DFT results

| Crystal | Symmetry | System | Method | Remark | Result |
|---|---|---|---|---|---|
| a-In–Ga–Zn–O with cation ratio In:Ga:Zn = 1:4:1 | - | Ga atom (bonded to 6 O; 2.51 Å from the defect) at interstitial H (charge +1; as a hydroxyl; nearest metals Ga at 2.4 Å, Ga at 2.5 Å, Ga at 2.6 Å, Ga at 2.6 Å and In at 2.7 Å) | DFT-r2SCAN | not checked against measurements; a learned potential made the glass; without the cell's charged background, about 0.2 eV higher per unit of positive charge; with the core hole its sign may differ | Ga 1s binding energy shift without final-state effects, relative to the Ga average in the defect-free film -0.24 eV; Ga 1s binding energy shift without final-state effects, relative to the same atom in the absence of the defect 0.27 eV |
| amorphous In-Ga-Zn oxide (In:Ga:Zn = 4:1:1) | - | In atom (with a share of the trapped electrons; neighbours O at 2.11, 2.23, 2.27 and 2.32 Å; nearest metal Zn at 2.53 Å; 2.53 Å from the defect) at interstitial H (charge -1; as a hydroxyl; nearest metals Zn at 2.3 Å, In at 2.5 Å, In at 2.6 Å, In at 2.6 Å and In at 2.8 Å) | LAK on r²SCAN geometries | such values missed their lab check, which had only other elements; a learned potential made the glass; it may ionize in a larger cell; metals trap two of the electrons, and in HSE06 such forms are almost never as stable as charge +1 | C_Q(¹¹⁵In) -330 MHz; quadrupolar asymmetry parameter η$_{Q}$ 0.18 |
| polar orthorhombic (Pca21) HfO$_{2}$ with Si on 6.25% of the cation sites | - | (111) film, -2% biaxial strain, Hf$_{30}$Si$_{2}$O$_{64}$ SQS cell, homogeneous polarization switching via the tetragonal phase | HSE06 on r²SCAN+rVV10 geometries | not checked against measurements; the path passes a structure below both polar states; the tetragonal structure is distorted | ferroelectric switching barrier 3.7 meV per formula unit |
| beta-Si$_{3}$N$_{4}$ | P6$_{3}$/m, hexagonal | Bi substituting for Si, most stable configuration of each charge state | DD-r²SCAN | not checked against measurements | min eig(P$_{ij}$), elastic dipole tensor, q = -1, E$_{F}$ − E$_{VBM}$ = 0 (positive for expansion) 8.1 eV; elastic dipole tensor, middle principal component, q = -1, E$_{F}$ at VBM, positive if the defect expands the lattice 8.5 eV; highest principal component of the elastic dipole tensor, P$_{max}$ (charge state -1, Fermi level at the valence band maximum, positive for expansion of the host) 35.8 eV |